| crystal | space group | functional | remark | result |
|---|---|---|---|---|
| Y3Co2Ni7 | R-3m | r2SCAN | - | resistivity times mean free path along worst axis 24.3 ×10⁻¹⁶ Ω m²; spin polarisation of current 47 % |
| trigonal Fr3LuP2O8 | P-3m1, #164 | r2SCAN | - | energy above hull 0.0 meV/atom; density 6.80 g/cm³; formation energy with spin-orbit coupling -2.715 eV/atom |
| orthorhombic GaCu6Ge | Pmm2, #25 | r2SCAN | - | elastic constant (C11) 246 GPa; elastic constant (C12) 103 GPa; elastic constant (C13) 105 GPa; elastic constant (C22) 212 GPa; elastic constant (C23) 118 GPa; elastic constant (C33) 211 GPa |
| MgAgAs-type SnAuHo | - | HSE06 | 4f levels left out | computed least direct gap 1.50 eV |